DFT results

saturated AlN(10-10) with one Al–NH2 bond per topmost Al and one N–H bond per topmost N, band of the scissor of NH2 bonded to Al (one mode per cell) at the reacting site after the step N-H* + SiMe3(NMe2) → N-SiMe3* + HNMe2, simulation cell of 0.9 nm²
functional: rev-vdW-DF2
remark: not checked against measurements; the product may have lower forms
per-cell infrared absorption intensity for light polarized normal to the surface: 4.6 km/mol

surface-hydroxylated α-Al2O3(0001) with bridge-bonded OH at an areal density of 15.3 nm⁻², band of the O-H stretch of OH bonded to two Al (the higher in wavenumber of 2 such; 3 modes per cell) at the reacting site before the step O-H* + HfI4 → O-HfI3* + HI, simulation cell of 1.4 nm²
functional: r2SCAN+rVV10
remark: not checked against measurements
per-cell infrared absorption intensity for light polarized normal to the surface: 37 km/mol

hydroxylated m-HfO2(-111) (2.3 terminal OH and 2.3 μ-OH per nm²), band of the Hf-Cl stretch of Cl bonded to Hf (mixed with the skeletal bend at Hf bonded to three Cl and three O; skeletal bend at Hf bonded to Cl and six O; one mode per cell) at the reacting site after the step O-H* + HfCl4 → O-HfCl3* + HCl, simulation cell of 1.3 nm²
functional: PBEsol
remark: not checked against measurements; the product may have lower forms; less sure, as it couples to atoms that were held; rough, from few k-points
infrared band strength per cell, summed over the two in-plane axes: 38 km/mol

a-SiO2 terminated by OH at an areal density of 4.1 nm⁻², band of the bend of CH bonded to two C and Hf (the 2nd highest in wavenumber of 6 such; one mode per cell) at the reacting site after the step O-H* + O-Hf(C5H5)(NMe2)2* → (O)2Hf(C5H5)(NMe2)* + HNMe2 (earlier: HfCp(NMe2)3 binds at O-H and loses NMe2 as HNMe2), simulation cell of 1.5 nm²
functional: PBEsol
remark: not checked against measurements; one small patch, and a learned potential made the glass; the product may have lower forms; rough, from few k-points
infrared band strength per cell, summed over the two in-plane axes: 0.0 km/mol

amorphous Si2N2O with 1.7 NH2, 3.4 OH and 3.4 NH per nm², band of the bend of OH bonded to Si (mixed with the rock of NH2 bonded to Si; the 3rd highest in wavenumber of 3 such; one mode per cell), 1.2 nm² cell
functional: PBEsol
remark: not checked against measurements; one small patch, and a learned potential made the glass
per-cell infrared absorption intensity for light polarized normal to the surface: 23 km/mol

otherwise H-saturated Si(110) surface, band of the bend of SiH bonded to three Si (mixed with the bend of SiH bonded to Ge and two Si; 2 modes per cell) at the reacting site after the step SiH2Cl2(g) → SiHCl2* + H* (at two bonded surface atoms (bare Ge and bare Ge)), simulation cell of 1.3 nm²
functional: PBEsol
remark: not checked against measurements; the product may have lower forms
per-cell infrared absorption intensity for light polarized normal to the surface: 1.3 km/mol

β-Si3N4(0001) surface terminated with 6.0 NH2 and 6.0 NH per nm², band of the rock of NH2 bonded to Si (3 modes per cell) at the reacting site before the step N-H* + HfCp(NMe2)3 → N-Hf(C5H5)(NMe2)2* + HNMe2, simulation cell of 1.5 nm²
functional: PBEsol
remark: not checked against measurements
per-cell infrared absorption intensity for light polarized normal to the surface: 1.7 km/mol